amorphous Ga₂O₃, O atom (bonded to 2 Ga; 3.03 Å from the defect) at an O vacancy holding two H (charge +2; as one H on metal and a hydroxyl; the missing O was bonded to 4 Ga; nearest metals Ga at 1.8 Å, Ga at 2.1 Å, Ga at 2.2 Å, Ga at 2.4 Å and Ga at 3.3 Å) | HSE06 on r²SCAN geometries (remark: such values missed their lab check; a learned potential made the glass) | ¹⁷O quadrupole coupling constant (C_Q) -5.76 MHz
gas-phase dissociation CuCp(C2H4)⁻ (rearranged) → Cu(C2H4)⁻ (as loosely held pieces) + Cp | ωB97M-V//ωB97X-D3(BJ) (remark: not checked against measurements; the ion is at best metastable; a dipole-bound anion wouldn't show in this basis) | E_diss at 0 K 2.60 eV
surface reaction CH₂CH(ads) + O(ads) → CH₂C(ads) + OH(ads) on W(110) | harmonic transition-state theory on rev-vdW-DF2 (remark: this method missed its lab check on barriers) | common logarithm of the rate constant of the forward reaction in s⁻¹ per site, at 200 °C and unit coverages -3.2 | common logarithm of the rate constant of the forward reaction in s⁻¹ per site, at 300 °C and unit coverages -0.3 | common logarithm of the rate constant of the forward reaction in s⁻¹ per site, at 400 °C and unit coverages 1.7 | lg(k_rev/s⁻¹) at 300 °C, site-normalised, unit coverages 9.1
borophosphosilicate glass (BPSG) with 3 B and 2 P atoms per 14 Si atoms (Si₂₈B₆P₄O₇₅ cell), one NH3 molecule, site of lowest insertion energy in one supercell, nearest atom of the unperturbed glass 2.2 Å from its center, tightest contact N–B 1.69 Å, thermal motion neglected | r²SCAN+rVV10 (remark: the glass is a bond-switching model; a structure isn't fully relaxed) | maximum guest harmonic frequency in the frozen-host approximation 3500 1/cm | ω_harm of the guest (2nd highest mode, fixed host) 3460 1/cm | harmonic vibrational frequency of the guest's 3rd highest mode with the glass atoms frozen 3380 1/cm | 4th largest harmonic wavenumber of the guest species with the host immobilized 1640 1/cm | 5th largest harmonic wavenumber of the guest species with the host immobilized 1620 1/cm | 6th largest harmonic wavenumber of the guest species with the host immobilized 1360 1/cm
two-atom system of uncharged B and Se in free space, b = 0 trajectory on the lowest electronic state found, as a function of relative translational energy | scalar-relativistic LDA (remark: not checked against measurements) | distance of closest approach r_0 at E = 1000 eV 0.3516 Å | distance of closest approach r_0 at E = 3000 eV 0.2109 Å
an extra O atom in amorphous W36Si14N50, mean over cells | r2SCAN meta-GGA (remark: not checked against measurements; a learned potential made the glass) | zero-point correction to the solution energy at the most stable site (from triplet O2 gas) 0.05 eV | zero-point correction to the activation energy of permeation (from triplet O2 gas) 0.02 eV | zero-point correction to the activation energy of diffusion -0.02 eV
surface decomposition of AlClI* to AlCl* + I* on the Al termination of Al₃Ti(110) | RPBE//rev-vdW-DF2 | forward activation barrier from the adsorbed reactant 0.18 eV
gaseous Te(SiMe3)Cl, name: chloro(trimethylsilyl)tellurium | binary-encounter-Bethe (BEB) theory on Hartree-Fock orbitals with an ωB97M-V threshold (remark: not checked against measurements) | total cross section for ionization by electron impact at 10 eV 0.635 Å² | total cross section for ionization by electron impact at 12 eV 1.62 Å² | total cross section for ionization by electron impact at 15 eV 3.87 Å² | total cross section for ionization by electron impact at 20 eV 8.67 Å² | total cross section for ionization by electron impact at 30 eV 15.0 Å² | total cross section for ionization by electron impact at 50 eV 19.5 Å²
gaseous Ta(NtBu)(NH2)2, name: diamido(tert-butylimido)tantalum | ωB97M-V//ωB97X-D3(BJ) (remark: not checked against measurements) | vertical ionization energy 6.81 eV | AIE 6.34 eV | electron affinity (vertical) 0.45 eV | adiabatic EA 0.53 eV | vertical detachment energy of the anion 0.53 eV
H-covered Si₀.₅Ge₀.₅(100) surface (2×1, 1 H on each dimer atom), etch step (*Ge)2(*GeH)Si(OH) + H2O(g) → (*Ge)(*GeH)Si(OH)2 + *GeH (H2O breaking the Si-Ge back bond), central Si with r(Si–O) = 1.66 Å and r(Si–Ge) = 2.39, 2.39, 2.46 Å before reaction, scissile bond 2.39 Å, A_cell = 1.22 nm² | RPBE//r²SCAN+rVV10 (remark: r2SCAN+rVV10 missed its lab check on barriers; one random arrangement of the alloy) | E_act (adsorbed reactants → TS) 1.54 eV | ΔE_TS vs. isolated reactants 1.38 eV | reverse activation energy 1.25 eV
hydroxyl-terminated α-Al₂O₃(0001) at a bridging OH coverage of 15.3 nm⁻², C atom (in C7H9Ru; bonded to 3 C and Ru) of the adsorbed product of the step O-H* + Ru(EtCp)2 → O-Ru(EtCp)* + EtCpH, at a coverage of 0.73/nm² | PBEsol ΔSCF on r²SCAN+rVV10 geometries (remark: not checked against measurements; the product may have lower forms) | core-level C 1s binding-energy shift (relative to C bonded to 3 C and Ru in gaseous Ru(EtCp)2) -1.20 eV
gaseous SnMe3I, name: iodotrimethyltin | B2GP-PLYP-D3(BJ)//ωB97X-D3(BJ) (remark: not checked against measurements; probably a little low, as the bonds to iodine come out too short) | vertical detachment energy of the anion 1.83 eV
gaseous InMe2(vinyl), name: dimethyl(vinyl)indium | ωB97M-V//ωB97X-D3(BJ) | indium 5p content of the orbital containing the added electron in the relaxed negative ion 52 % | indium 5s content of the orbital containing the added electron in the relaxed negative ion 18 % | carbon 2p content of the orbital containing the added electron in the relaxed negative ion 12 % | hydrogen 1s content of the orbital containing the added electron in the relaxed negative ion 5 % | fraction of the relaxed anion's excess-electron orbital outside the occupied free-atom shells 9 % | rms radius of the added electron's orbital at the anion equilibrium geometry 2.3 Å
gas-phase reaction Cu(C5Me5)2 → Cu(C5Me5) + C5Me5 | PBE0-D3(BJ) | shortest Cu-C distance to the leaving ligand in the reactant 2.037 Å | longest Cu-C bond length to the leaving ligand in the reactant 2.940 Å | total Mayer-Wiberg bond order to the leaving ligand 0.68 | Q_Bader(L), L = leaving ligand, reactant geometry -0.27 e | non-ZPE-corrected dissociation energy to fragments in their unrelaxed geometries 265 kJ mol⁻¹
an isolated pair of neutral Sr and Nb atoms, lowest electronic state found, relative to the separate atoms | scalar-relativistic ωB97M-V (remark: not checked against measurements) | interaction energy at a separation of 1.3 Å 57.54 eV | interaction energy at a separation of 1.4 Å 38.03 eV | interaction energy at a separation of 1.5 Å 25.03 eV | interaction energy at a separation of 1.6 Å 16.37 eV | interaction energy at a separation of 1.8 Å 6.819 eV | interaction energy at a separation of 2 Å 2.840 eV
F_O in amorphous In-Ga oxide (In:Ga = 1:2), in place of an O atom that had three Ga nearest neighbors at 1.88, 1.91 and 1.95 Å | r2SCAN meta-GGA (remark: a learned potential made the glass; not checked against measurements; one site in one model; in a larger cell the conduction band may take its electrons) | (-1/+1) thermodynamic transition level below the conduction band edge -1.04 eV
SiH₂Br* on the Si-terminated hexagonal MoSi₂(10-11) surface | optB88-vdW//rev-vdW-DF2 (remark: the same calculation in rev-vdW-DF2 missed its lab check; some starts fell apart, so it may be short-lived) | formation energy relative to SiH₄(g), HBr(g) and H₂(g) -1.49 eV
gas-phase ion-pair formation e⁻ + ZrMeCl → ZrCl⁺ + CH3⁻ + e⁻ | B2GP-PLYP-D3(BJ)//ωB97X-D3(BJ) (remark: not checked against measurements; a ground state's spin is unsure) | 0 K thermochemical threshold energy 9.64 eV
CuAl₂ [I4/mcm], rhodium at the copper position (Rh_Cu) | RPBE (remark: not checked against measurements) | E_f − E_f,min for Rh sites, Cu-rich limit bounded by zero native defect formation energy 0.00 eV | E_f − E_f,min for Rh sites, Al-rich limit bounded by zero native defect formation energy 0.00 eV | relative formation energy of Rh (most stable site = 0) at chemical potentials midway between the two limits 0.00 eV
bare NiAl(110) surface, I atom (bonded to Ti, and to Ni of the surface; one of 2 alike) of intact adsorbed TiI4, at a coverage of 1.08/nm² | r²SCAN+rVV10 (remark: at best metastable, as a reacted form is lower) | I–Ti bond length 2.81 Å | I(adsorbate)-Ni(surface) bond distance 2.74 Å | perpendicular height above the outermost heavy atom of the adsorbate-free substrate 2.5 Å
clean Co(0001) surface, reaction WF6 → WF5* + F*, simulation cell cross-section 0.84 nm² | RPBE//r²SCAN+rVV10 (remark: not checked against measurements) | ΔE, separated reactants → adsorbed products, annealed surface 1.12 eV
reaction Ta(N(CH3)2)5(g) + 3 Al(C2H5)3(g) → Al3Ta(s) + 5 CH3NCH2(g) + 9/2 C2H4(g) + 9/2 C2H6(g) + 5/2 H2(g) | optB88-vdW//rev-vdW-DF2 (remark: this method missed its lab check, putting depositions too far uphill) | reaction energy without zero-point or thermal corrections 6.96 eV | Δ_rG at 200 °C, p_i = 1 bar for every gas -2.26 eV | Δ_rG at 300 °C, p_i = 1 bar for every gas -3.95 eV | Δ_rG at 400 °C, p_i = 1 bar for every gas -5.63 eV
low quartz (SiO₂), copper at the silicon position (Cu_Si), charge 0, spin 3/2, about C2 symmetry, nucleus: O with 1 Si at 1.63 Å and 1 Cu at 1.78 Å, 1.78 Å from the atom with the most spin, mean of 2 alike | DD-PBE0 on HSE06 geometries | a_iso(¹⁷O) -22.7 MHz | A_dip(¹⁷O) (A∥ = A_iso + 2A_dip) -17.3 MHz | ¹⁷O nuclear quadrupole coupling e²Qq/h -7.30 MHz | ∫(ρ↑ − ρ↓) dV over the atom's Voronoi cell 0.406 electrons
amorphous In-Ga-Zn oxide (In:Ga:Zn = 5:1:6), Zn atom (bonded to 5 O at 1.98 to 2.43 Å), defect-free, quenched sample 4 | HSE06 on r²SCAN geometries (remark: such values missed their lab check; a learned potential made the glass) | ⁶⁷Zn NQCC (C_Q) 24.5 MHz